Computed values

Crystal & System & Functional & Remark & Electronic reaction energy [eV] & Reaction free energy with each gas at 1 bar (200 °C) [eV] & Reaction free energy with each gas at 1 bar (300 °C) [eV] & Reaction free energy with each gas at 1 bar (400 °C) [eV] \\
\hline
the reaction MoCp(CO)2(NO)(g) + 3 HCOOH(g) → Mo(s) + HCN(g) + 9 CO(g) + 5 H2(g) & - & optB88-vdW//rev-vdW-DF2 & this method missed its lab check, putting depositions too far uphill & 9.64 & 0.65 & -0.91 & -2.47 \\
the reaction Ir(C2H4)2Cp(g) + 49/4 O2(g) → Ir(s) + 9 CO2(g) + 13/2 H2O(g) & - & optB88-vdW//rev-vdW-DF2 & this method missed its lab check, putting depositions too far uphill & -52.34 & -53.20 & -53.46 & -53.72 \\
the reaction NiCp2(g) + Si2H6(g) → NiSi2(s) + 2 CpH(g) + 2 H2(g) & - & rev-vdW-DF2 & this method missed its lab check, putting depositions too far uphill & -2.46 & -3.44 & -3.65 & -3.85 \\
the reaction Ir(CH2CHCH2)3(g) + Al(CH3)3(g) → IrAl(s) + 6 C2H4(g) & - & rev-vdW-DF2 & this method missed its lab check, putting depositions too far uphill & -0.49 & -3.40 & -3.97 & -4.52 \\
reaction RhF6(g) + 3 chd(g) → Rh(s) + 3 C6H6(g) + 6 HF(g) & chd: 1,3-cyclohexadiene & RPBE//rev-vdW-DF2 & this method missed its lab check, putting depositions too far uphill & -8.14 & -11.55 & -12.21 & -12.88 \\
reaction Rh(CH2CHCH2)(CO)2(g) + AlI3(g) + 1/2 H2(g) → RhAl(s) + CH3CHCH2(g) + 2 CO(g) + 3/2 I2(g) & - & rev-vdW-DF2 & this method missed its lab check, putting depositions too far uphill & 1.26 & 0.01 & -0.24 & -0.49 \\
reaction 15/16 Mo3Si(s) + SiH3Cl(g) → 9/16 Mo5Si3(s) + 1/4 SiCl4(g) + 3/2 H2(g) & - & r2SCAN+rVV10//rev-vdW-DF2 & not checked against measurements & -0.75 & -1.09 & -1.15 & -1.21 \\
reaction 20 CoSi2(s) + Co(iPr-dad)2(g) → Si3N4(s) + 21 CoSi(s) + 16 SiC(s) + 16 H2(g) & iPr-dad: 1,4-diisopropyl-1,4-diazabutadiene & RPBE//rev-vdW-DF2 & this method missed its lab check, putting depositions too far uphill & -5.83 & -16.33 & -17.81 & -19.28 \\